DFT results

Fe7Co (space group No. 69), (110)-oriented surface, 9.9 Å thick by PBEsol (remark: doubtful) → surface energy per unit area 3.03 J/m^2
NbRhAu (space group No. 107), (110)-oriented surface, 4.7 Å thick by r²SCAN → surface energy per unit area 1.58 J/m^2